Calculated properties

formula, case, functional, remark, result
OH-terminated amorphous Al2O3 (7.2 OH nm⁻²), "reaction [C6H6N]* + MoOF4 → F* + [C6H6N]MoOF3 at a full inhibitor layer of aniline (bound by aniline + OH* → C6H6N* + H2O; 4.5 per nm²), less one molecule per cell,, A = 1.11 nm², P = 10 Pa", transition-state theory on rev-vdW-DF2//r2SCAN+rVV10, "not checked against measurements; from a constrained structure, not a true saddle; one patch of a glass that a learned potential made; the slab has a lower form; with estimated vibrations", Arrhenius activation energy of the reaction from the adsorbed state (400 °C) 0.92 eV; log10 of the rate constant of the reaction from the adsorbed state in s⁻¹ (400 °C) 6.4; log10 of the reaction probability per collision (400 °C) -5.6
amorphous SiO2 with 4.1 OH per nm², "reaction O-H* + Mo(PhEt)2 → O-Mo(PhEt)(PhEt·H)* (Mo(PhEt)2 = bis(ethylbenzene)molybdenum) at a full inhibitor layer of (dimethylamino)trimethylsilane (bound by SiMe3(NMe2) + H* → SiC3H9* + C2H7N; 2.8 per nm²), less one molecule per cell,, 1.45 nm² cell, gas at 10 Pa", transition-state theory on optB88-vdW//r2SCAN+rVV10, "not checked against measurements; a spectator ligand has slipped on or left its metal; from a constrained structure, not a true saddle; one patch of a glass that a learned potential made; the slab has a lower form; with estimated vibrations", Arrhenius activation energy of the reaction from the adsorbed state (250 °C) 2.44 eV; log10 of the rate constant of the reaction from the adsorbed state in s⁻¹ (250 °C) -10.8; log10 of the reverse rate constant in s⁻¹ (250 °C) -1.9; log10 of the reaction probability per collision (250 °C) -19.1
bare TiN(100), "reaction [C2H3O2]* + MoOF4 → F* + [C2H3O2]MoOF3* at a full inhibitor layer of acetic acid (bound by AcOH → C2H3O2* + ½ H2; 5.6 per nm²), 1.78 nm² cell, gas at 10 Pa", transition-state theory on rev-vdW-DF2//r2SCAN+rVV10, "not checked against measurements; each molecule is taken to wait as the bound ion; its electronic state is in doubt; the adsorbed precursor is ionized, so this holds only at about one per cell; with estimated vibrations", "Arrhenius activation energy of the reaction from the adsorbed state (400 °C) 0.72 eV; log10 of the rate constant of the reaction from the adsorbed state in s⁻¹ (400 °C) 5.4; log10 of the forward rate per site in s⁻¹, ignoring the reverse reaction (400 °C) 0.5"
clean W(110) surface, "reaction MoCl5 → MoCl5* (between the inhibitors) at a full inhibitor layer of ethanol (bound by EtOH → C2H5O* + ½ H2; 6.7 per nm²), less one molecule per cell,, A = 1.48 nm², P = 10 Pa", transition-state theory on r2SCAN+rVV10, "not checked against measurements; each molecule is taken to wait as the bound ion; from a constrained structure, not a true saddle; the adsorbed precursor is ionized, so this holds only at about one per cell; the inhibitors move aside, over an unknown barrier; the reference layer relaxed to a lower form; the top may be a constrained point on the way into the layer; with estimated vibrations", Arrhenius activation energy of the reaction from the adsorbed state (400 °C) 0.89 eV; log10 of the prefactor of the reaction from the adsorbed state in s⁻¹ (400 °C) 12.2; log10 of the rate constant of the reaction from the adsorbed state in s⁻¹ (400 °C) 5.5
Si(100)-(2×1):H with one H per dimer atom, "reaction Si-H* + Si(nPr)(OMe)3 → Si-OMe* + SiH(nPr)(OMe)2 (Si(nPr)(OMe)3 = trimethoxy(propyl)silane), A = 1.18 nm², P = 10 Pa", transition-state theory on r2SCAN+rVV10, this method missed its lab check on sticking probabilities, Arrhenius activation energy of the reaction from the adsorbed state (250 °C) 1.24 eV; log10 of the prefactor of the reaction from the adsorbed state in s⁻¹ (250 °C) 9.6; log10 of the rate constant of the reaction from the adsorbed state in s⁻¹ (250 °C) -2.4; log10 of the reverse rate constant in s⁻¹ (250 °C) 1.8; log10 of the reaction probability per collision (250 °C) -16.6
clean Cu(111) surface, "reaction SiH2I2 → SiH2I* + I* at a full inhibitor layer of aniline (bound by aniline → C6H6N* + ½ H2; 5.4 per nm²), A = 1.48 nm², P = 10 Pa", transition-state theory on r2SCAN+rVV10, "not checked against measurements; from a constrained structure, not a true saddle; with estimated vibrations", Arrhenius activation energy of the reaction from the adsorbed state (400 °C) 3.33 eV; log10 of the prefactor of the reaction from the adsorbed state in s⁻¹ (400 °C) 14.2; log10 of the rate constant of the reaction from the adsorbed state in s⁻¹ (400 °C) -10.7; log10 of the reaction probability per collision (400 °C) -26.5
OH-terminated amorphous HfO2 (6.7 OH nm⁻²), "reaction [C4H10O3P]H* + Ru(EtCp)2 → [C4H10O3P]Ru(EtCp)* + EtCpH (Ru(EtCp)2 = bis(ethylcyclopentadienyl)ruthenium) at a full inhibitor layer of butylphosphonic acid (bound by BuPO3H2 + OH* → PC4H10O3* + H2O; 3.3 per nm²), A = 1.19 nm², P = 10 Pa", transition-state theory on HSE06-D3(BJ)//r2SCAN+rVV10, "not checked against measurements; from a constrained structure, not a true saddle; one patch of a glass that a learned potential made; with estimated vibrations", Arrhenius activation energy of the reaction from the adsorbed state (250 °C) 2.91 eV; log10 of the rate constant of the reaction from the adsorbed state in s⁻¹ (250 °C) -15.5; log10 of the reverse rate constant in s⁻¹ (250 °C) 4.0; log10 of the reaction probability per collision (250 °C) -27.2
clean Ru(0001) surface, "reaction MoO2Cl2 → MoO2Cl* + Cl* at a full inhibitor layer of butylphosphonic acid (bound by BuPO3H2 → PC4H10O3* + ½ H2; 5.7 per nm²), A = 1.57 nm², P = 10 Pa", transition-state theory on r2SCAN+rVV10, "not checked against measurements; an inhibitor lifts off the surface, over an unknown barrier; includes a rearrangement of the surface; the adsorbed precursor is ionized, so this holds only at about one per cell; the inhibitors move aside, over an unknown barrier; the reference layer relaxed to a lower form; the top may be a constrained point on the way into the layer; with estimated vibrations", "Arrhenius activation energy of the reaction from the adsorbed state (400 °C) 0.59 eV; log10 of the prefactor of the reaction from the adsorbed state in s⁻¹ (400 °C) 12.3; log10 of the rate constant of the reaction from the adsorbed state in s⁻¹ (400 °C) 7.9; log10 of the forward rate per site in s⁻¹, ignoring the reverse reaction (400 °C) 1.5"
β-Si3N4(0001) with 6.0 OH/nm² and 6.0 NH/nm², "reaction C3H9Si* + H2 → C3H10Si + H* at a full inhibitor layer of (dimethylamino)trimethylsilane (bound by SiMe3(NMe2) + H* → SiC3H9* + C2H7N; 2.0 per nm²), A = 1.50 nm², P = 10 Pa", transition-state theory on optB88-vdW//r2SCAN+rVV10, r2SCAN+rVV10 missed its lab check on layers' densities and losses; the slab has a lower form, Arrhenius activation energy of the reaction from the adsorbed state (250 °C) 2.63 eV; log10 of the rate constant of the reaction from the adsorbed state in s⁻¹ (250 °C) -15.8; log10 of the reverse rate constant in s⁻¹ (250 °C) -2.1; Arrhenius activation energy of desorption of the gaseous product (250 °C) 0.47 eV; log10 of the rate constant of desorption of the gaseous product in s⁻¹ (250 °C) 11.2; log10 of the reaction probability per collision (250 °C) -27.9
OH-terminated amorphous Ta2O5 (4.7 OH nm⁻²), "reaction O-H* + Ru(C6H6)(chd) → O-Ru(C6H6)(chd·H)* (Ru(C6H6)(chd) = (benzene)(1,3-cyclohexadiene)ruthenium), A = 1.27 nm², P = 10 Pa", transition-state theory on r2SCAN+rVV10, this method missed its lab check on sticking probabilities; a lower path may exist; one patch of a glass that a learned potential made; the slab has a lower form, "Arrhenius activation energy of the reaction from the adsorbed state (250 °C) 0.49 eV; log10 of the prefactor of the reaction from the adsorbed state in s⁻¹ (250 °C) 12.5; log10 of the rate constant of the reaction from the adsorbed state in s⁻¹ (250 °C) 7.7; log10 of the forward rate per site in s⁻¹, ignoring the reverse reaction (250 °C) 4.0"
bare Mo(110), "reaction Mo(NtBu)2(NMe2)2 → Mo(NtBu)(NMe2)2* + NtBu* (Mo(NtBu)2(NMe2)2 = bis(tert-butylimido)bis(dimethylamido)molybdenum), 1.54 nm² cell, gas at 10 Pa", transition-state theory on optB88-vdW//r2SCAN+rVV10, r2SCAN+rVV10 missed its lab check on sticking probabilities, Arrhenius activation energy of the reaction from the adsorbed state (250 °C) 0.44 eV; log10 of the rate constant of the reaction from the adsorbed state in s⁻¹ (250 °C) 9.5; log10 of the reverse rate constant in s⁻¹ (250 °C) 1.0; log10 of the reaction probability per collision (250 °C) 0.0
hydroxylated monoclinic ZrO2(-111) facet bearing 4.5 bridging OH groups per square nanometer, "reaction HfI4 → HfI3* + I*, A = 1.33 nm², P = 10 Pa", transition-state theory on r2SCAN+rVV10, this method missed its lab check on sticking probabilities; includes a rearrangement of the surface, "Arrhenius activation energy of the reaction from the adsorbed state (250 °C) 0.47 eV; log10 of the prefactor of the reaction from the adsorbed state in s⁻¹ (250 °C) 12.4; log10 of the rate constant of the reaction from the adsorbed state in s⁻¹ (250 °C) 7.8; log10 of the forward rate per site in s⁻¹, ignoring the reverse reaction (250 °C) 3.9"